Computed values

Task: estimate the r2SCAN meta-GGA result for an O atom (bonded to 2 In, 1 Ga and 1 Zn; 2.39 Å from the defect) at an O vacancy holding one H (charge +1; as H on metal; the missing O was bonded to 1 In and 2 Ga; nearest metals Ga at 1.8 Å, Ga at 2.0 Å, In at 2.5 Å, In at 3.2 Å and Zn at 3.2 Å) in a-InGaZnO$_{4}$ (cooling rate 270 K/ps) (remark: such values missed their lab check; a learned potential made the glass; includes a lasting rearrangement of the glass).
Answer: nuclear quadrupole coupling constant C_Q of ¹⁷O 3.17 MHz and η$_{Q}$ 0.10